Computed values

ordered Cd0.4Zn0.6 (P-3m1, No. 164); r²SCAN; volume 19 Å³ per atom
Pt3SnZrSe10 (P3m1, No. 156), at 3 GPa; LDA; volume 20 Å³ per atom
Cs2SeF2Cl4 (I4/mmm, No. 139); PBEsol; volume 28 Å³ per atom
In2B3N5 (I-4m2, No. 119), at 2 GPa; HSE06; volume 9 Å³ per atom
IrRhCdGa (F-43m); optB86b-vdW; volume 15 Å³ per atom
ordered MnCd0.5Hg0.5S1.5Se0.5 (Pm, No. 6); PBEsol (remark: not the ground state); volume 24 Å³ per atom
Sr2AgGa (Amm2); LDA; volume 29 Å³ per atom
HgZn3STe3 (R3m); PET-OMAD-S+D3(BJ) (machine-learned potential); volume 26 Å³ per atom
Ru2O5 (C2/m, No. 12); HSE03; volume 12 Å³ per atom
ZrTaCN (P63mc, No. 186); LDA; volume 11 Å³ per atom
GaAuTe2 (I-42d, No. 122); PET-OMat-S (machine-learned potential); volume 31 Å³ per atom
InZnAgSeS2 (P1, No. 1); r2SCANh; volume 24 Å³ per atom